First-principles data

When gaseous ReOBr (name: bromooxorhenium) is calculated with PBE0-D3(BJ)//ωB97X-D3(BJ) (remark: not checked against measurements), the vertical ionization energy is 8.75 eV, the adiabatic ionization energy is 8.71 eV, the vertical electron affinity is 1.74 eV, the adiabatic electron affinity is 2.01 eV and the anion vertical detachment energy is 2.20 eV.

When gaseous Mo(tBu)F5 (name: (tert-butyl)pentafluoromolybdenum) is calculated with PBE0-D3(BJ)//ωB97X-D3(BJ) (remark: not checked against measurements), the vertical ionization energy is 10.10 eV, the adiabatic ionization energy (the cation is in loosely held pieces) is 7.26 eV, the vertical electron affinity is 2.78 eV, the adiabatic electron affinity is 3.31 eV and the anion vertical detachment energy is 3.75 eV.

When gaseous Se(SiMe3)Cl (name: chloro(trimethylsilyl)selenium) is calculated with r2SCAN-D4//ωB97X-D3(BJ) (remark: not checked against measurements), the vertical ionization energy is 8.43 eV, the adiabatic ionization energy is 8.21 eV, the vertical electron affinity is 0.48 eV, the adiabatic electron affinity is 1.91 eV and the anion vertical detachment energy is 3.21 eV.

When gaseous GaBr3(SMe2) (name: tribromo(dimethyl sulfide)gallium) is calculated with B2GP-PLYP-D3(BJ)//ωB97X-D3(BJ) (remark: not checked against measurements), the vertical ionization energy is 10.04 eV, the adiabatic ionization energy is 9.28 eV, the adiabatic electron affinity (the anion is in loosely held pieces) is 1.06 eV and the anion vertical detachment energy (the anion is in loosely held pieces) is 3.32 eV.

We ran r2SCAN-D4//ωB97X-D3(BJ) on gaseous MgH(OMe) (name: hydrido(methoxo)magnesium) (remark: not checked against measurements) and found that its vertical ionization energy is 9.22 eV, its adiabatic ionization energy is 8.97 eV, its adiabatic electron affinity is 0.36 eV and its anion vertical detachment energy is 0.89 eV.

We ran r2SCAN-D4//ωB97X-D3(BJ) on gaseous CrO2(NH2)2 (name: diamidodioxochromium) (remark: not checked against measurements; the double hybrid and the other functionals disagree; a structure keeps a stray imaginary mode) and found that its vertical ionization energy is 9.19 eV, its adiabatic ionization energy is 9.04 eV, its vertical electron affinity is 0.73 eV and its adiabatic electron affinity is 1.75 eV.

When gaseous Ir(C2H4) (name: (ethylene)iridium) is calculated with PBE0-D3(BJ)//ωB97X-D3(BJ) (remark: not checked against measurements), the vertical ionization energy is 7.48 eV, the adiabatic ionization energy is 7.48 eV and the vertical electron affinity is 0.58 eV.

When gaseous MoH2Cl2 (name: dichlorodihydridomolybdenum) is calculated with PBE0-D3(BJ)//ωB97X-D3(BJ) (remark: not checked against measurements), the vertical ionization energy is 9.05 eV, the vertical electron affinity is 1.78 eV, the adiabatic electron affinity is 2.37 eV and the anion vertical detachment energy is 2.84 eV.

We ran PBE0-D3(BJ)//ωB97X-D3(BJ) on gaseous RhClBr2 (name: dibromochlororhodium) (remark: not checked against measurements; a ground state's spin is unsure) and found that its vertical ionization energy is 9.49 eV, its vertical electron affinity is 3.00 eV and its adiabatic electron affinity is 4.09 eV.

We ran PBE0-D3(BJ)//ωB97X-D3(BJ) on gaseous Ni(CO)(PMe3) (name: carbonyl(trimethylphosphine)nickel) (remark: not checked against measurements; the double hybrid and the other functionals disagree) and found that its vertical ionization energy is 6.23 eV and its adiabatic ionization energy is 6.02 eV.

We ran PBE0-D3(BJ)//ωB97X-D3(BJ) on gaseous VOBr2 (name: dibromooxovanadium) (remark: not checked against measurements; the double hybrid and the other functionals disagree) and found that its vertical ionization energy is 9.96 eV.

When gaseous W(CO)2 (name: dicarbonyltungsten) is calculated with r2SCAN-D4//ωB97X-D3(BJ) (remark: not checked against measurements), the vertical ionization energy is 7.68 eV, the vertical electron affinity is 1.58 eV, the adiabatic electron affinity is 1.65 eV and the anion vertical detachment energy is 1.66 eV.

When gaseous InBr (name: indium monobromide) is calculated with CCSD(T)//ωB97X-D3(BJ) (remark: not checked against measurements), the vertical ionization energy is 9.26 eV, the adiabatic ionization energy is 9.26 eV, the vertical electron affinity is 0.41 eV, the adiabatic electron affinity is 0.54 eV and the anion vertical detachment energy is 0.60 eV.

We ran PBE0-D3(BJ)//ωB97X-D3(BJ) on gaseous BCl2(PH3) (name: dichloro(phosphine)boron) (remark: not checked against measurements) and found that its vertical ionization energy is 6.72 eV, its adiabatic ionization energy is 6.27 eV, its vertical electron affinity is 0.16 eV, its adiabatic electron affinity is 0.86 eV and its anion vertical detachment energy is 2.98 eV.

When gaseous SiF2(NH3) (name: amminedifluorosilicon) is calculated with PBE0-D3(BJ)//ωB97X-D3(BJ) (remark: not checked against measurements), the vertical ionization energy is 8.67 eV and the adiabatic ionization energy is 7.87 eV.

When gaseous YCl3(NH3) (name: amminetrichloroyttrium) is calculated with ωB97M-V//ωB97X-D3(BJ) (remark: not checked against measurements), the vertical ionization energy is 11.01 eV, the adiabatic ionization energy is 10.04 eV, the vertical electron affinity is 0.23 eV, the adiabatic electron affinity is 0.50 eV and the anion vertical detachment energy is 1.14 eV.

We ran CCSD(T)//ωB97X-D3(BJ) on gaseous Ta(SH)2 (name: bis(sulfanyl)tantalum) (remark: not checked against measurements; a ground state's spin is unsure) and found that its vertical ionization energy is 7.51 eV, its adiabatic ionization energy (the cation is rearranged) is 6.08 eV, its vertical electron affinity is 1.22 eV, its adiabatic electron affinity is 1.37 eV and its anion vertical detachment energy is 1.64 eV.

When gaseous SiH2(PMe3) (name: dihydrido(trimethylphosphine)silicon) is calculated with ωB97M-V//ωB97X-D3(BJ) (remark: not checked against measurements), the vertical ionization energy is 7.37 eV and the adiabatic ionization energy is 6.70 eV.

We ran PBE0-D3(BJ)//ωB97X-D3(BJ) on gaseous Br2 (name: bromine) and found that its vertical ionization energy is 10.33 eV and its adiabatic ionization energy is 10.27 eV.

We ran PBE0-D3(BJ)//ωB97X-D3(BJ) on gaseous Sr(OH)2 (name: dihydroxostrontium) (remark: not checked against measurements) and found that its vertical ionization energy is 8.81 eV, its adiabatic ionization energy is 8.20 eV, its vertical electron affinity is 0.37 eV, its adiabatic electron affinity is 0.48 eV and its anion vertical detachment energy is 0.58 eV.

We ran CCSD(T)//ωB97X-D3(BJ) on gaseous CH2CHO (name: vinoxy radical) (remark: not checked against measurements) and found that its vertical ionization energy is 10.34 eV, its adiabatic ionization energy (the cation is rearranged) is 9.07 eV, its vertical electron affinity is 1.63 eV and its anion vertical detachment energy is 1.93 eV.

We ran B2GP-PLYP-D3(BJ)//ωB97X-D3(BJ) on gaseous Ru(PH3) (name: (phosphine)ruthenium) (remark: not checked against measurements; a species has a lower, rearranged form) and found that its vertical ionization energy is 6.46 eV, its adiabatic ionization energy is 6.26 eV and its vertical electron affinity is 0.51 eV.

When gaseous CClI2 (name: chlorodiiodomethyl radical) is calculated with CCSD(T)//ωB97X-D3(BJ) (remark: not checked against measurements), the vertical ionization energy is 7.68 eV, the vertical electron affinity is 1.16 eV, the adiabatic electron affinity is 2.36 eV and the anion vertical detachment energy is 3.12 eV.

We ran PBE0-D3(BJ)//ωB97X-D3(BJ) on gaseous Sn(vinyl)4 (name: tetravinyltin) (remark: not checked against measurements) and found that its vertical ionization energy is 8.96 eV and its adiabatic ionization energy is 8.34 eV.